| Crystal | Space group | Case | Method | Remark | Result |
|---|---|---|---|---|---|
| (101)-oriented SrCu₂GeSi surface | No. 107 | Cu-terminated, with Ge beneath and, on the other side, Sr-terminated, with Cu and Si beneath | r²SCAN | - | surface energy averaged over both terminations 1.18 J/m^2; mean tensile surface stress τ (in-plane average) 0.9 N/m |
| BaMg2F6 | P4/mmm | (100) surface, ending in Mg2F4 over BaF2 and, on the other side, ending in BaF2 over Mg2F4 | r²SCAN | - | surface energy averaged over both terminations 0.55 J/m^2; height of occupied surface states above the valence-band maximum (VBM) 0.20 eV; mean tensile surface stress τ (in-plane average) 1.1 N/m |
| scandium silicide Sc₅Si₃ | No. 193 | (101̄1) slab, terminated by 2 Sc, with Si beneath and, on the other side, Si-terminated, with Sc beneath | r²SCAN | - | surface energy averaged over both terminations 1.67 J/m^2; mean tensile surface stress τ (in-plane average) 0.8 N/m |
| (001)-oriented intermetallic NiPd₂Zn₃ surface | No. 123 | Zn-terminated, with Ni beneath and, on the other side, Pd-terminated, with Zn and Pd beneath | r²SCAN | - | surface energy averaged over both terminations 1.72 J/m^2; mean tensile surface stress τ (in-plane average) 1.2 N/m |
| copper iron sulfide Cu₉Fe₉S₁₆ | No. 111 | (110) slab, terminated by half a layer of Cu₂Fe₂S₄, with Cu₂Fe₂S₄ and Cu₃Fe₃S₄ beneath | r²SCAN | - | surface energy averaged over both terminations 0.72 J/m^2; mean tensile surface stress τ (in-plane average) -0.3 N/m |
| Y3Cu4Si4 | Immm | (001) surface, ending in Y over 2 Cu and, on the other side, ending in YSi2 over Y | r²SCAN | - | surface energy averaged over both terminations 1.67 J/m^2; mean tensile surface stress τ (in-plane average) 1.6 N/m |
| (0001)-oriented intermetallic YPt₂Sn surface | No. 194 | Pt-terminated, with Sn beneath and, on the other side, Y-terminated, with Pt beneath | r²SCAN | - | surface energy averaged over both terminations 1.43 J/m^2; mean tensile surface stress τ (in-plane average) 0.3 N/m |
| (0001)-oriented Ta₂Se₃S surface | No. 187 | Se-terminated, with Ta, Se, Se, Ta, Se and S beneath and, on the other side, Se-terminated, with Ta, Se and S beneath | r²SCAN+rVV10 | - | surface energy averaged over both terminations 0.20 J/m^2; E_cleav 24.5 meV Å⁻²; mean tensile surface stress τ (in-plane average) -0.1 N/m |
| barium zirconium ruthenium oxide Ba₃ZrRuO₇ | No. 107 | (001) slab, O-terminated, with Ba and RuO₂ beneath and, on the other side, O-terminated, with Ba and ZrO₂ beneath | r²SCAN | - | surface energy averaged over both terminations 0.50 J/m^2; mean tensile surface stress τ (in-plane average) 0.7 N/m |
| (100)-oriented intermetallic Ca₂PdAuAl₄ surface | No. 38 | terminated by half a layer of Al, with Al and CaPd beneath and, on the other side, terminated by half a layer of Al, with CaAu beneath | r²SCAN | - | surface energy averaged over both terminations 1.31 J/m^2; mean tensile surface stress τ (in-plane average) 0.4 N/m |
| lead zirconium oxide PbZr₃O₈ | No. 121 | (112) slab, terminated by 2 O, with 2 O and PbZr₃ beneath and, on the other side, terminated by 2 O, with O beneath | r²SCAN | - | surface energy averaged over both terminations 1.15 J/m^2; height of occupied surface states above the valence-band maximum (VBM) 0.36 eV; onset of empty surface states below the bulk CB edge 0.66 eV; mean tensile surface stress τ (in-plane average) 4.3 N/m |
| Y2Si9B36C | Cm | (001) surface, ending in B over SiB2 and, on the other side, ending in 2 Y over SiB | r²SCAN | - | surface energy averaged over both terminations 2.63 J/m^2; mean tensile surface stress τ (in-plane average) 2.1 N/m |
| (001)-oriented Cu₂CdSnTeSe₃ surface | No. 8 | terminated by half a layer of Cu, with 2 Se beneath and, on the other side, terminated by half a layer of Cu, with TeSe beneath | r²SCAN+rVV10 | - | surface energy averaged over both terminations 0.40 J/m^2; mean tensile surface stress τ (in-plane average) 0.2 N/m |
| (103)-oriented SrCu₂(BO₃)₂ surface | No. 121 | O-terminated, with Cu beneath and, on the other side, SrCu2(BO3)2-terminated, with O beneath | r²SCAN | - | surface energy averaged over both terminations 0.61 J/m^2; height of occupied surface states above the valence-band maximum (VBM) 0.49 eV; onset of empty surface states below the bulk CB edge 0.17 eV; mean tensile surface stress τ (in-plane average) -0.3 N/m |
| (101)-oriented stannite-type Cu₂CdSiTe₄ surface | - | terminated by half a layer of Cd, with Te beneath | r²SCAN+rVV10 | - | surface energy averaged over both terminations 0.55 J/m^2; height of occupied surface states above the valence-band maximum (VBM) 0.11 eV; mean tensile surface stress τ (in-plane average) 0.1 N/m |
| calcium gallium nitride Ca₆GaN₅ | No. 193 | (0001) slab, terminated by half a layer of Ca, with 2 N beneath and, on the other side, terminated by half a layer of Ca, with GaN₃ beneath | r²SCAN | The ionisation energy lies outside the usual range, so it may be wrong | surface energy averaged over both terminations 1.32 J/m^2; mean tensile surface stress τ (in-plane average) 0.8 N/m |
| delta-Ti3Hg | Pm-3m | (110) surface, ending in TiHg over 2 Ti and, on the other side, ending in 2 Ti over TiHg | r²SCAN | - | surface energy averaged over both terminations 1.99 J/m^2; mean tensile surface stress τ (in-plane average) 1.3 N/m |
| (001)-oriented kesterite Cu₂ZnSnSe₄ surface | - | terminated by half a layer of Se, with CuZn beneath and, on the other side, terminated by half a layer of Se, with CuSn beneath | r²SCAN | - | surface energy averaged over both terminations 0.75 J/m^2; mean tensile surface stress τ (in-plane average) 0.3 N/m |
| calcium nickel phosphide Ca₂Ni₁₂P₇ | No. 174 | (101̄0) slab, NiP-terminated, with Ni beneath and, on the other side, Ni-terminated, with P and Ca beneath | r²SCAN | - | surface energy averaged over both terminations 1.16 J/m^2; mean tensile surface stress τ (in-plane average) 0.9 N/m |
| (101̄1)-oriented SrSc₃(BO₃)₄ surface | No. 155 | terminated by half a layer of O, with O and Sc beneath and, on the other side, terminated by half a layer of O, with O and O beneath | r²SCAN | - | surface energy averaged over both terminations 0.66 J/m^2; mean tensile surface stress τ (in-plane average) 1.4 N/m |
| (001)-oriented intermetallic SrMg₂PtAu surface | No. 107 | terminated by half a layer of Au, with Sr beneath and, on the other side, terminated by half a layer of Au, with 2 Mg beneath | r²SCAN | - | surface energy averaged over both terminations 0.93 J/m^2; mean tensile surface stress τ (in-plane average) 0.4 N/m |
| (112)-oriented Ag₂MgGeS₄ surface | No. 82 | S-terminated, with 2 S beneath and, on the other side, S-terminated, with Ag₂MgGe beneath | r²SCAN | - | surface energy averaged over both terminations 0.58 J/m^2; height of occupied surface states above the valence-band maximum (VBM) 0.49 eV; mean tensile surface stress τ (in-plane average) 0.0 N/m |
| sodium strontium osmium oxide NaSr₂OsO₆ | No. 14 | (001) slab, O-terminated, with 2 Sr beneath and, on the other side, terminated by 2 O, with NaOs beneath | r²SCAN | - | surface energy averaged over both terminations 0.94 J/m^2; mean tensile surface stress τ (in-plane average) -0.1 N/m |
| niobium vanadium sulfide NbV₂S | No. 63 | (001) slab, NbS-terminated, with V beneath and, on the other side, V-terminated, with V beneath | r²SCAN | - | surface energy averaged over both terminations 2.24 J/m^2; mean tensile surface stress τ (in-plane average) 2.6 N/m |